[LAK with a full core hole on r2SCAN geometries] amorphous oxide with a metal composition of In:Ga:Zn = 2:1:3, mean spectrum of 8 random O atoms, undefected host, quenched structure no. 4, broadening width 1 eV, energies corrected to reproduce the experimental peak in ZnO (remark: not checked against measurements; a learned potential made the glass): σ_peak (O K-edge absorption, 1st of 2 peaks) = 0.86 Mb, O K-edge absorption cross section at the 2nd of 2 peaks = 0.79 Mb
[LAK with a full core hole on r2SCAN geometries] low-density amorphous structure of InGaZnO4 at 5.53 grams per cubic centimetre, O atom (neighbours Zn at 1.95 Å (which has 4 O), Zn at 1.96 Å (5 O), In at 2.21 Å (6 O), In at 2.28 Å (6 O)), undefected host, quenched structure no. 8, broadening width 1 eV, energies corrected to reproduce the experimental peak in ZnO (remark: not checked against measurements; a learned potential made the glass): σ_peak (O K-edge absorption, 1st of 2 peaks) = 0.97 Mb, O K-edge absorption cross section at the 2nd of 2 peaks = 0.70 Mb
[r2SCAN with a full core hole] amorphous In-Zn-O with In:Zn = 5:1, O atom (neighbours In at 2.05 Å (which has 5 O), In at 2.11 Å (6 O), In at 2.12 Å (6 O)), undefected host, quenched structure no. 1, broadening width 1 eV, energies corrected to reproduce the experimental peak in ZnO (remark: not checked against measurements; a learned potential made the glass): σ_peak (O K-edge absorption, 1st of 2 peaks) = 0.82 Mb, O K-edge absorption cross section at the 2nd of 2 peaks = 0.80 Mb
[LAK with a full core hole on r2SCAN geometries] amorphous In-Ga-O with In:Ga = 3:1, O atom (neighbours Ga at 1.82 Å (which has 4 O), Ga at 1.84 Å (5 O), In at 2.14 Å (6 O)), undefected host, quenched structure no. 7, broadening width 1 eV, energies corrected to reproduce the experimental peak in ZnO (remark: not checked against measurements; a learned potential made the glass): σ_peak (O K-edge absorption, 1st of 2 peaks) = 1.29 Mb, O K-edge absorption cross section at the 2nd of 2 peaks = 0.64 Mb
[r2SCAN with a full core hole] amorphous In-Ga-Zn oxide (In:Ga:Zn = 2:1:2), O atom (neighbours Ga at 1.88 Å (which has 4 O), Ga at 1.90 Å (4 O), Zn at 2.04 Å (4 O), In at 2.29 Å (5 O)), defect-free, quenched sample 5, 1 eV broadening, energy scale calibrated to ZnO's measured peak (remark: not checked against measurements; a learned potential made the glass): σ_peak (O K-edge absorption, 1st of 2 peaks) = 1.13 Mb, O K-edge absorption cross section at the 2nd of 2 peaks = 1.04 Mb
[r2SCAN with half a core hole] amorphous In-Ga oxide (In:Ga = 1:5), O atom (neighbours Ga at 1.81 Å (which has 4 O), Ga at 1.86 Å (4 O), Ga at 1.93 Å (5 O)), defect-free, quenched sample 5, 1 eV broadening, energy scale calibrated to ZnO's measured peak (remark: not checked against measurements; a learned potential made the glass): σ_peak (O K-edge absorption, 1st of 3 peaks) = 1.04 Mb, O K-edge absorption cross section at the 2nd of 3 peaks = 1.06 Mb, σ_abs at the 3rd of 3 O K-edge peaks = 0.59 Mb
[r2SCAN with half a core hole] amorphous oxide with a metal composition of In:Ga:Zn = 1:4:1, O atom (neighbours Ga at 1.91 Å (which has 5 O), In at 2.06 Å (5 O), In at 2.15 Å (5 O); 3.54 Å from the defect) at an O vacancy (charge 0; the missing O was bonded to 1 In, 2 Ga and 1 Zn; nearest metals Ga at 1.5 Å, Zn at 1.8 Å, In at 2.3 Å, Ga at 2.8 Å and Zn at 3.1 Å), broadening = 1 eV, energy calibrated to expt. ZnO peak (remark: not checked against measurements; a learned potential made the glass): σ_peak (O K-edge absorption, 1st of 3 peaks) = 0.74 Mb, O K-edge absorption cross section at the 2nd of 3 peaks = 0.76 Mb, σ_abs at the 3rd of 3 O K-edge peaks = 0.92 Mb
[r2SCAN with a full core hole] amorphous In-Ga-O with In:Ga = 1:1, O atom (neighbours Ga at 1.86 Å (which has 4 O), In at 2.09 Å (5 O), In at 2.12 Å (6 O)), undefected host, quenched structure no. 8, broadening width 1 eV, energies corrected to reproduce the experimental peak in ZnO (remark: not checked against measurements; a learned potential made the glass): σ_peak (O K-edge absorption, 1st of 4 peaks) = 1.03 Mb, O K-edge absorption cross section at the 2nd of 4 peaks = 0.96 Mb, σ_abs at the 3rd of 4 O K-edge peaks = 0.52 Mb, σ_abs at the 4th of 4 O K-edge maxima = 0.35 Mb
[r2SCAN with half a core hole] amorphous Ga-Zn-O with Ga:Zn = 1:5, O atom (neighbours Ga at 1.83 Å (which has 4 O), Zn at 1.96 Å (4 O), Zn at 1.99 Å (4 O), Zn at 2.44 Å (5 O)), undefected host, quenched structure no. 7, broadening width 1 eV, energies corrected to reproduce the experimental peak in ZnO (remark: not checked against measurements; a learned potential made the glass): σ_peak (O K-edge absorption, 1st of 4 peaks) = 0.98 Mb, O K-edge absorption cross section at the 2nd of 4 peaks = 0.95 Mb, σ_abs at the 3rd of 4 O K-edge peaks = 1.07 Mb, σ_abs at the 4th of 4 O K-edge maxima = 0.44 Mb
[r2SCAN with a full core hole] amorphous In-Zn-O with In:Zn = 1:2, O atom (neighbours Zn at 1.92 Å (which has 4 O), Zn at 1.94 Å (4 O), In at 2.15 Å (6 O)), undefected host, quenched structure no. 7, broadening width 1 eV, energies corrected to reproduce the experimental peak in ZnO (remark: not checked against measurements; a learned potential made the glass): σ_peak (O K-edge absorption, 1st of 3 peaks) = 1.00 Mb, O K-edge absorption cross section at the 2nd of 3 peaks = 0.69 Mb, σ_abs at the 3rd of 3 O K-edge peaks = 0.43 Mb
[r2SCAN with a full core hole] amorphous oxide with a metal composition of In:Ga:Zn = 1:1:2, O atom (neighbours Zn at 1.89 Å (which has 4 O), Ga at 1.92 Å (4 O), Ga at 1.95 Å (4 O), Zn at 2.09 Å (4 O)), undefected host, quenched structure no. 6, broadening width 1 eV, energies corrected to reproduce the experimental peak in ZnO (remark: not checked against measurements; a learned potential made the glass): σ_peak (O K-edge absorption, 1st of 2 peaks) = 1.25 Mb, O K-edge absorption cross section at the 2nd of 2 peaks = 0.99 Mb
[r2SCAN with half a core hole] amorphous Ga-Zn-O with Ga:Zn = 5:1, mean spectrum of 8 random O atoms, undefected host, quenched structure no. 1, broadening width 1 eV, energies corrected to reproduce the experimental peak in ZnO (remark: not checked against measurements; a learned potential made the glass): O K-edge XANES peak cross-section (only peak) = 1.12 Mb
[r2SCAN with a full core hole] amorphous In-Ga-Zn oxide (In:Ga:Zn = 3:2:1), O atom (neighbours Ga at 1.85 Å (which has 4 O), Zn at 1.86 Å (4 O), In at 2.06 Å (5 O); 2.32 Å from the defect) at an O vacancy (charge +2; the missing O was bonded to 1 In, 2 Ga and 1 Zn; nearest metals In at 2.3 Å, Zn at 2.4 Å, Ga at 2.6 Å, Ga at 2.7 Å and Ga at 3.1 Å), 1 eV broadening, energy scale calibrated to ZnO's measured peak (remark: not checked against measurements; a learned potential made the glass): σ_peak (O K-edge absorption, 1st of 2 peaks) = 1.01 Mb, O K-edge absorption cross section at the 2nd of 2 peaks = 0.40 Mb
[r2SCAN with half a core hole] amorphous In-Zn oxide (In:Zn = 2:1), O atom (neighbours Zn at 2.04 Å (which has 5 O), In at 2.08 Å (5 O), In at 2.14 Å (6 O), Zn at 2.22 Å (5 O)), defect-free, quenched sample 1, 1 eV broadening, energy scale calibrated to ZnO's measured peak (remark: not checked against measurements; a learned potential made the glass): σ_peak (O K-edge absorption, 1st of 5 peaks) = 0.73 Mb, O K-edge absorption cross section at the 2nd of 5 peaks = 0.93 Mb, σ_abs at the 3rd of 5 O K-edge peaks = 0.78 Mb, σ_abs at the 4th of 5 O K-edge maxima = 0.76 Mb, σ_abs at the 5th of 5 O K-edge maxima = 0.53 Mb
[r2SCAN with a full core hole] amorphous In-Ga oxide (In:Ga = 2:1), O atom (neighbours Ga at 1.88 Å (which has 4 O), In at 2.27 Å (5 O), In at 2.28 Å (6 O), In at 2.30 Å (6 O)), defect-free, quenched sample 5, 1 eV broadening, energy scale calibrated to ZnO's measured peak (remark: not checked against measurements; a learned potential made the glass): σ_peak (O K-edge absorption, 1st of 2 peaks) = 1.18 Mb, O K-edge absorption cross section at the 2nd of 2 peaks = 0.94 Mb
[LAK with a full core hole on r2SCAN geometries] amorphous Ga-Zn-O with Ga:Zn = 1:1, O atom (neighbours Ga at 1.81 Å (which has 4 O), Ga at 1.84 Å (4 O), Zn at 2.11 Å (4 O); 3.52 Å from the defect) at an O vacancy (charge +2; the missing O was bonded to 2 Ga and 1 Zn; nearest metals Zn at 2.5 Å, Ga at 2.9 Å, Ga at 2.9 Å, Zn at 2.9 Å and Ga at 3.1 Å), broadening = 1 eV, energy calibrated to expt. ZnO peak (remark: not checked against measurements; a learned potential made the glass; includes a lasting rearrangement of the glass): σ_peak (O K-edge absorption, 1st of 3 peaks) = 1.13 Mb, O K-edge absorption cross section at the 2nd of 3 peaks = 0.75 Mb, σ_abs at the 3rd of 3 O K-edge peaks = 0.49 Mb
[r2SCAN with a full core hole] amorphous oxide with a metal composition of In:Ga:Zn = 2:1:1, O atom (neighbours Ga at 1.81 Å (which has 4 O), Zn at 1.95 Å (4 O), In at 2.04 Å (5 O)), undefected host, quenched structure no. 5, broadening width 1 eV, energies corrected to reproduce the experimental peak in ZnO (remark: not checked against measurements; a learned potential made the glass): σ_peak (O K-edge absorption, 1st of 4 peaks) = 0.82 Mb, O K-edge absorption cross section at the 2nd of 4 peaks = 0.91 Mb, σ_abs at the 3rd of 4 O K-edge peaks = 0.75 Mb, σ_abs at the 4th of 4 O K-edge maxima = 0.57 Mb
[r2SCAN with half a core hole] amorphous Ga-Zn-O with Ga:Zn = 1:2, O atom (neighbours Ga at 1.82 Å (which has 4 O), Ga at 1.89 Å (4 O), Zn at 2.00 Å (4 O)), undefected host, quenched structure no. 5, broadening width 1 eV, energies corrected to reproduce the experimental peak in ZnO (remark: not checked against measurements; a learned potential made the glass): σ_peak (O K-edge absorption, 1st of 3 peaks) = 1.31 Mb, O K-edge absorption cross section at the 2nd of 3 peaks = 0.84 Mb, σ_abs at the 3rd of 3 O K-edge peaks = 0.50 Mb
[r2SCAN with a full core hole] amorphous In-Ga-Zn oxide (In:Ga:Zn = 3:1:2), O atom (neighbours Zn at 2.05 Å (which has 4 O), In at 2.08 Å (5 O), In at 2.13 Å (5 O), Zn at 2.21 Å (4 O); 2.48 Å from the defect) at an O vacancy (charge +2; the missing O was bonded to 2 In and 1 Zn; nearest metals Zn at 2.2 Å, In at 2.3 Å, In at 2.4 Å, Zn at 2.7 Å and In at 3.0 Å), 1 eV broadening, energy scale calibrated to ZnO's measured peak (remark: not checked against measurements; a learned potential made the glass; includes a lasting rearrangement of the glass): σ_peak (O K-edge absorption, 1st of 3 peaks) = 1.07 Mb, O K-edge absorption cross section at the 2nd of 3 peaks = 0.73 Mb, σ_abs at the 3rd of 3 O K-edge peaks = 0.71 Mb
[LAK with a full core hole on r2SCAN geometries] amorphous In-Zn-O with In:Zn = 1:5, O atom (neighbours Zn at 1.96 Å (which has 4 O), Zn at 2.08 Å (4 O), Zn at 2.08 Å (4 O), In at 2.09 Å (5 O)), quenched sample #6, defects: none, rearranged to lower energy, broadening: 1 eV, energy calibration: measured ZnO peak (remark: not checked against measurements; a learned potential made the glass): σ_peak (O K-edge absorption, 1st of 3 peaks) = 0.76 Mb, O K-edge absorption cross section at the 2nd of 3 peaks = 0.66 Mb, σ_abs at the 3rd of 3 O K-edge peaks = 0.96 Mb
[r2SCAN with half a core hole] amorphous oxide with a metal composition of In:Ga:Zn = 1:3:6, O atom (neighbours Zn at 2.03 Å (which has 4 O), In at 2.08 Å (5 O), Zn at 2.09 Å (5 O), In at 2.20 Å (6 O)), undefected host, quenched structure no. 5, broadening width 1 eV, energies corrected to reproduce the experimental peak in ZnO (remark: not checked against measurements; a learned potential made the glass): σ_peak (O K-edge absorption, 1st of 2 peaks) = 1.00 Mb, O K-edge absorption cross section at the 2nd of 2 peaks = 0.88 Mb
[r2SCAN with half a core hole] amorphous Ga-Zn oxide (Ga:Zn = 2:1), O atom (neighbours Ga at 1.83 Å (which has 4 O), Ga at 1.84 Å (4 O), Zn at 2.02 Å (4 O)), defect-free, quenched sample 7, 1 eV broadening, energy scale calibrated to ZnO's measured peak (remark: not checked against measurements; a learned potential made the glass): O K-edge XANES peak cross-section (only peak) = 1.35 Mb
[r2SCAN with half a core hole] amorphous oxide with a metal composition of In:Ga:Zn = 5:1:6, O atom (neighbours Zn at 1.93 Å (which has 4 O), Zn at 1.94 Å (4 O), Ga at 2.02 Å (5 O), In at 2.25 Å (6 O)), undefected host, quenched structure no. 6, broadening width 1 eV, energies corrected to reproduce the experimental peak in ZnO (remark: not checked against measurements; a learned potential made the glass): σ_peak (O K-edge absorption, 1st of 2 peaks) = 1.03 Mb, O K-edge absorption cross section at the 2nd of 2 peaks = 1.08 Mb
[LAK with a full core hole on r2SCAN geometries] amorphous oxide with a metal composition of In:Ga:Zn = 2:3:1, O atom (neighbours Ga at 1.84 Å (which has 4 O), Ga at 2.05 Å (5 O), Zn at 2.14 Å (5 O), Zn at 2.34 Å (4 O)), undefected host, quenched structure no. 3, broadening width 1 eV, energies corrected to reproduce the experimental peak in ZnO (remark: not checked against measurements; a learned potential made the glass): σ_peak (O K-edge absorption, 1st of 2 peaks) = 1.43 Mb, O K-edge absorption cross section at the 2nd of 2 peaks = 0.47 Mb